| Crystal | Symmetry | Case | Theory | Remark | Result |
|---|---|---|---|---|---|
| Ag2ScInBr6 | R3 | - | DFT (r2SCAN) | - | lowest zone-center optical phonon frequency (negative if imaginary) 35.17 cm-1; mean electronic dielectric constant ε_∞ 4.689; direction-averaged n(0) 2.165 |
| Zr2TaNbGe2 | Immm | -1.5% biaxial strain in the (001) plane | DFT (r2SCAN) | - | lowest zone-center optical phonon frequency (negative if imaginary) 121.7 cm-1 |
| LaCo2GeSi | I4mm | - | DFT-PBEsol | - | lowest zone-center optical phonon frequency (negative if imaginary) 144.6 cm-1; phonon-limited basal-plane resistivity at 300 K 27.39 μΩ cm; e-ph resistivity at 300 K (I ∥ c) 11.99 μΩ cm; λ 0.238; electronic mean free path at T = 300 K 7.685 nm |
| MgScTi | I4mm | - | PET-MAD-S 1.6 (machine-learned potential) | - | lowest zone-center optical phonon frequency (negative if imaginary) 175.0 cm-1 |
| RuAgZnSn | F-43m | - | MACE-MPA-0 (machine-learned potential) | - | lowest zone-center optical phonon frequency (negative if imaginary) 102.3 cm-1 |
| InNbO4 | Pnc2 | - | DFT (r2SCAN) | - | lowest zone-center optical phonon frequency (negative if imaginary) 128.1 cm-1; mean electronic dielectric constant ε_∞ 4.822; direction-averaged n(0) 2.196 |
| RbY2AgS4 | P-6m2 | - | PBEsol+SOC | - | lowest zone-center optical phonon frequency (negative if imaginary) -32.84 cm-1 |
| Nb5In | P4/mmm | +3.6% biaxial strain in the (001) plane | DFT (r2SCAN) | - | lowest zone-center optical phonon frequency (negative if imaginary) 87.86 cm-1 |
| NaInI4 | I-4 | - | DFT-PBEsol | - | lowest zone-center optical phonon frequency (negative if imaginary) 19.61 cm-1; mean electronic dielectric constant ε_∞ 3.549; direction-averaged n(0) 1.884; refractive index difference n_e − n_o 0.022 |
| La2YO3 | P-3m1 | +2.4% biaxial strain in the (0001) plane, other dimensions held | hybrid DFT (HSE06) | - | lowest zone-center optical phonon frequency (negative if imaginary) 93.52 cm-1 |
| ZrPd3Au2 | Cmmm | +2% biaxial strain in the (001) plane | DFT-PBEsol | - | lowest zone-center optical phonon frequency (negative if imaginary) 74.23 cm-1 |
| Rb2La2SSe3 | P3m1 | - | DFT-PBEsol | - | lowest zone-center optical phonon frequency (negative if imaginary) 32.70 cm-1; mean electronic dielectric constant ε_∞ 5.249; direction-averaged n(0) 2.291; refractive index difference n_e − n_o -0.290 |
| InGaSTe | P-3m1 | -1% biaxial strain in the (0001) plane | rVV10 | - | lowest zone-center optical phonon frequency (negative if imaginary) 19.17 cm-1 |
| CsKO2Cl | Cm | on the lattice of CsRbO2Cl | SevenNet-0 (machine-learned potential) | - | lowest zone-center optical phonon frequency (negative if imaginary) 51.38 cm-1 |
| Cu3Ir4Ga2 | P-3m1 | - | DFT-PBEsol | - | lowest zone-center optical phonon frequency (negative if imaginary) 74.13 cm-1 |
| Rb4H4TeS3 | P1 | on the lattice of K4H4TeS3 | DFT (r2SCAN) | - | lowest zone-center optical phonon frequency (negative if imaginary) 33.46 cm-1; mean electronic dielectric constant ε_∞ 3.578; direction-averaged n(0) 1.891 |
| BaPdInSn | R3m | - | DFT-PBEsol | - | lowest zone-center optical phonon frequency (negative if imaginary) 76.57 cm-1; phonon-limited basal-plane resistivity at 300 K 29.58 μΩ cm; e-ph resistivity at 300 K (I ∥ c) 63.48 μΩ cm; λ 0.517; electronic mean free path at T = 300 K 6.229 nm |
| Ti2Ni2GeSi | R3m | - | DFT (r2SCAN) | - | lowest zone-center optical phonon frequency (negative if imaginary) 154.3 cm-1; orientation-averaged phonon thermal conductivity at 300 K 24.10 W m-1 K-1; phonon thermal conductivity perpendicular to the c-axis at 300 K 25.17 W m-1 K-1; c-axis component of the lattice thermal conductivity tensor at 300 K 21.96 W m-1 K-1; average κ_L at 300 K (isotopically pure) 26.71 W m-1 K-1 |
| Co3AsTe4 | I-42m | - | DFT-PBEsol | - | lowest zone-center optical phonon frequency (negative if imaginary) 22.45 cm-1 |
| ZrAs2O6F2 | P-3m1 | - | r2SCAN+D3(BJ) | - | lowest zone-center optical phonon frequency (negative if imaginary) -38.24 cm-1 |
| In3AlS6 | Cm | +2.4% shear strain between [100] and [010] | rVV10 | doubtful: the cells may differ in a second way, such as a distortion that only some of them made, so their differences needn't come from the stated change | lowest zone-center optical phonon frequency (negative if imaginary) 19.28 cm-1 |
| MgZn3Zr4Rh4 | I4mm | -2.4% uniaxial strain along [001], other dimensions held | DFT (r2SCAN) | - | lowest zone-center optical phonon frequency (negative if imaginary) 55.16 cm-1 |
| Cu2ZnSnS2Te2 | Fmm2 | at 8 GPa | PET-OMat-S (machine-learned potential) | - | lowest zone-center optical phonon frequency (negative if imaginary) 28.86 cm-1 |
| CaLa2GeN | P4/mmm | on the lattice of CaLa2SnN | DFT (r2SCAN) | - | lowest zone-center optical phonon frequency (negative if imaginary) 60.85 cm-1 |